Compound & Symmetry & Method & Remark & Result & experiment \\
\hline
Hg2Co2O7 & Fd-3m & r²SCAN & the magnetic order is undecided & maximum local magnetic moment 0.85 Bohr magnetons; magnetization 0.40 T; Fermi-level spin polarization magnitude 89 %; min(E_non-FM) − EFM 3.2 meV per magnetic atom & - \\
La8Mo7O24 & P-1, No. 2 & r2SCAN+U & - & maximum local magnetic moment 1.69 Bohr magnetons; magnetization 0.00 T; min(E_non-FM) − EFM -66 meV per magnetic atom & - \\
LaIn2 & Imma, No. 74 & r²SCAN & - & maximum local magnetic moment 0.16 Bohr magnetons; magnetization 0.05 T; Fermi-level spin polarization magnitude 3 %; min(E_non-FM) − EFM 17 meV per magnetic atom & - \\
Mn7Ni2Ga7 & Pmm2 & r²SCAN & - & maximum local magnetic moment 3.56 Bohr magnetons; magnetization 0.00 T; Fermi-level spin polarization magnitude 0.00 %; min(E_non-FM) − EFM -85 meV per magnetic atom & - \\
MnFeAs & F-43m, No. 216 & r²SCAN & - & maximum local magnetic moment 3.52 Bohr magnetons; magnetization 0.53 T; Fermi-level spin polarization magnitude 99 % & MnFeAs (P4/nmm): ordered moment = 3.6 μB (for Mn, neutron diffraction) \\
RaMn4FeGe2Sb & P4/mmm, No. 123 & r²SCAN & the magnetic order is undecided & maximum local magnetic moment 3.66 Bohr magnetons; magnetization 0.00 T; Fermi-level spin polarization magnitude 0.00 %; min(E_non-FM) − EFM -3 meV per magnetic atom & - \\
La10Mg4Sn5O30 & P-1, No. 2 & r²SCAN & the magnetic order is undecided & maximum local magnetic moment 0.49 Bohr magnetons; magnetization 0.00 T; min(E_non-FM) − EFM 0.0 meV per magnetic atom & - \\
Ti2ZnN & P-3m1 & revTPSS & the magnetic order is undecided & maximum local magnetic moment 0.11 Bohr magnetons; magnetization 0.06 T; Fermi-level spin polarization magnitude 22 % & - \\